First-principles data

crystal & system & functional & remark & result \\
\hline
amorphous Al2O3 between Pt(111) electrodes & model's 9 O atoms bonded to four Al in the amorphous Al2O3 in a stack & PBEsol on r2SCAN geometries & atoms' shifts narrowly missed their lab check; one small model of the interface; the shift's zero is unsure by a few tenths of an eV & O 1s ΔBE (initial state, mean) vs. the a-Al$_{2}$O$_{3}$ average at 3–5.5 Å from the metal 0.58 eV; minimum initial-state O 1s core-level shift relative to the mean line in amorphous Al$_{2}$O$_{3}$ 3 to 5.5 Å from the metal 0.29 eV; max. initial-state O 1s BE shift vs. the mean BE in a-Al$_{2}$O$_{3}$, 3–5.5 Å from the metal 1.17 eV \\
clean GaN(11$\bar{2}$0) surface & reaction Si2H6(g) → SiH3* + SiH3* (dissociative adsorption; SiH3 goes to the N atom and SiH3 to the Ga atom) at two bonded surface atoms (bare Ga and bare N), 1.14 nm² cell & HSE06-D3(BJ)//r2SCAN+rVV10 & its k-points omit Γ, so the gap may be too wide & theoretical thin-slab band gap including surface states before the reaction 3.96 eV; energy of the slab's highest occupied state with respect to vacuum prior to reaction -6.66 eV; energy of the slab's lowest unoccupied state relative to the vacuum level before reaction -2.70 eV; theoretical post-reaction bandgap of the thin slab with surface states included and any volatile product desorbed 3.48 eV; highest occupied orbital energy E$_{HOMO}$ of the reacted slab (vacuum level at zero, any gaseous product desorbed) -6.14 eV; slab ε$_{LUMO}$ referenced to the vacuum level (after the step, any evolved gas removed) -2.66 eV \\